Computed values

## Pt2CuAl6 [Immm], neutral Al antisite on the Cu site, 36-atom supercell
HSE06 hybrid DFT results
remark: doubtful
density of states within about 0.4 eV of the Fermi level: 0.332 states/eV per atom

## Sr2IrCoSi2 [P-4m2], Pt substitutional on Ir, 1/4 substitution
MS1 results
density of states within about 0.4 eV of the Fermi level: 0.467 states/eV per atom

## TiNiAl5 [R3m], Si substitutional on Al (site 5 of 5), 1/20 substitution
mBEEF results
density of states within about 0.4 eV of the Fermi level: 0.465 states/eV per atom

## Ta2WB6 [R-3m]
MN12-SX results
density of states within about 0.4 eV of the Fermi level: 0.284 states/eV per atom

## Mg4LaCu [P-62m], neutral Mg antisite on the La site, 54-atom supercell
r2SCAN meta-GGA results
density of states within about 0.4 eV of the Fermi level: 0.577 states/eV per atom

## ordered La4As2.5P0.5 [I-4]
DFT-LDA results
density of states within about 0.4 eV of the Fermi level: 0.868 states/eV per atom

## Y2PdSe [R-3m]
r2SCAN meta-GGA results
density of states within about 0.4 eV of the Fermi level: 0.638 states/eV per atom

## Zr5Ga3 [P63/mcm], Ti substituting for Zr (8-fold site), 1 in 20
GGA-PBEsol results
density of states within about 0.4 eV of the Fermi level: 0.987 states/eV per atom

## Ta5MoSi8 [Amm2]
GGA-PBEsol results
density of states within about 0.4 eV of the Fermi level: 0.431 states/eV per atom
energy of mixing from Mo3Si4 and Ta3Si4 in the I4/mmm structure: 1.725 meV/atom

## BaPdSn [P213], neutral interstitial H, 24-atom supercell
r2SCAN+SOC results
density of states within about 0.4 eV of the Fermi level: 0.383 states/eV per atom

## Mg2LaAg [F-43m], Y substitutional on La, 1/8 substitution
HSE06 hybrid DFT results
density of states within about 0.4 eV of the Fermi level: 0.521 states/eV per atom

## Pd12In3Sb [P4/mmm], neutral H interstitial, 32-atom cell
r2SCAN+SOC results
density of states within about 0.4 eV of the Fermi level: 0.522 states/eV per atom

## TaNb3S8 [Imm2]
rev-vdW-DF2 results
density of states within about 0.4 eV of the Fermi level: 0.692 states/eV per atom
energy of mixing from TaS2 and NbS2 in the P63/mmc structure: -0.866 meV/atom

## Ge3C2 [I-4m2]
GGA-PBEsol results
density of states within about 0.4 eV of the Fermi level: 0.169 states/eV per atom

## NbRu2Al [Fm-3m], W substitutional on Nb, 1/8 substitution
OFR2 results
density of states within about 0.4 eV of the Fermi level: 0.266 states/eV per atom

## PtAu3 [Pmm2], Pd substitutional on Au (site 1 of 3), 1/24 substitution
HSE06 hybrid DFT results
density of states within about 0.4 eV of the Fermi level: 0.313 states/eV per atom